Computed values

Crystal  Space group  Case  Functional  Remark  Isotropic part of the ¹⁷O hyperfine tensor [MHz]  Electron–nuclear dipolar coupling constant T for ¹⁷O (A∥ = A_iso + 2T) [MHz]
monoclinic HfO2  #14  Lu-Ti pair (Lu_Hf–Ti_Hf), charge +1, spin 1, about C1 symmetry, nucleus: O with 2 Hf at 2.13 to 2.21 Å and 1 Lu at 2.30 Å, 5.09 Å from the atom with the most spin  r2SCAN on HSE06 geometries  in a test radical the isotropic part was over 25% off the all-electron value  -39.2  -49.0